First-principles data

sulvanite Cu3VS4 [P-43m] | an optimally tuned hybrid (PBE-based, with a spin-orbit correction) | calculated energy difference ΔE_g between the smallest direct and fundamental band gaps using the optimally tuned (OT) hybrid 0.37 eV
Ag₂AlGaSe₄ [I-4, no. 82] | an optimally tuned hybrid (PBE-based, with a spin-orbit correction) | calculated energy difference ΔE_g between the smallest direct and fundamental band gaps using the optimally tuned (OT) hybrid 0.00 eV
Ag2SiP2 [I-42d] | an optimally tuned hybrid (PBE-based, with a spin-orbit correction) | calculated energy difference ΔE_g between the smallest direct and fundamental band gaps using the optimally tuned (OT) hybrid 0.02 eV
OSeZr [P2₁3, no. 198] | an optimally tuned hybrid (PBE-based, with a spin-orbit correction) | calculated energy difference ΔE_g between the smallest direct and fundamental band gaps using the optimally tuned (OT) hybrid 0.70 eV